Simulation summary

I-4 ZnGa2Te4(100) on F-43m GaSb(100) was studied in r²SCAN+rVV10, where its shortest film–substrate distance equals 2.59 Å. an iron(100)/copper zinc germanium selenide (001) stack was studied in r²SCAN+rVV10, where its shortest film–substrate distance equals 2.40 Å and its interface dipole Δ equals -0.838 eV. Within r²SCAN+rVV10, a Ru₅Si₃(100)/sodium selenide (111) stack is found to have a shortest film–substrate distance of 2.56 Å and an interface dipole Δ of 2.26 eV. Within r²SCAN+rVV10, a copper(100)/zirconium germanate (001) stack is found to have a shortest film–substrate distance of 2.04 Å and an interface dipole Δ of 0.540 eV.